Simulation summary

compound & symmetry & theory & remark & result \\
\hline
V3CrSe8 & No. 164 & LDA & - & N(E) within ~0.4 eV of EF 0.765 states/eV per atom; spin polarization near EF -6.86 %; highest spin magnetic moment among all atomic sites 2.157 μ_B \\
NiCuS2 & P-4m2 & rev-vdW-DF2 & - & N(E) within ~0.4 eV of EF 1.021 states/eV per atom \\
Mo3ZrSe8 & No. 164 & rVV10 & - & N(E) within ~0.4 eV of EF 0.646 states/eV per atom \\
La2YRh3C6 & No. 5 & PBEsol & doubtful: it relaxed to a cell whose proportions differ from the given one's by over 8% & N(E) within ~0.4 eV of EF 0.222 states/eV per atom; Hill shear modulus 71.56 GPa; Hill Young's modulus EH 185.8 GPa; max. Γ phonon freq. (computed cell) 1414 cm^-1; ΔE_mix vs. Amm2 YRhC2 and Amm2 LaRhC2 15.04 meV per atom; isotropic Poisson ratio (VRH) 0.298 \\